Computed values

We ran GGA-PBEsol on CsCl-type PdLi (space group Pm3̄m, No. 221) and found that its electronic density of states near the Fermi level (within about 0.2 eV) is 0.355 states/eV per atom and its avg. Fermi velocity vF is 7.580 10⁵ m/s. We ran DFT-LDA on WHfVO6 (space group P2) and found that its electronic density of states near the Fermi level (within about 0.2 eV) is 0.449 states/eV per atom, its spin polarisation of the electronic states near the Fermi level is -1.83 % and its maximum spin magnetic moment on a single atom is 0.772 μB. We ran TM on Ca₂HgNAs (space group P4/mmm, No. 123) (on the lattice of Ca2HgNSb) and found that its electronic density of states near the Fermi level (within about 0.2 eV) is 0.282 states/eV per atom. We ran HSE on NbMoSeTe₃ (space group P3m1, No. 156) (+3% biaxial strain in the (0001) plane) and found that its electronic density of states near the Fermi level (within about 0.2 eV) is 0.160 states/eV per atom, its spin polarisation of the electronic states near the Fermi level is -71.13 % and its maximum spin magnetic moment on a single atom is 0.706 μB.